Simulation summary

An O atom (bonded to 2 In and 1 Ga; 3.77 Å from the defect) at interstitial H (charge -1; as H on metal; nearest metals Zn at 1.8 Å, In at 2.0 Å, Zn at 2.1 Å, Ga at 3.1 Å and Ga at 3.4 Å) in amorphous InGaZnO4 (cooled at 3 K/ps) was studied in LAK on r²SCAN geometries (remark: such values missed their lab check; a learned potential made the glass; usually not the lowest form at this charge; includes a lasting rearrangement of the glass), where its ¹⁷O NMR quadrupolar coupling parameter C_Q equals 5.04 MHz.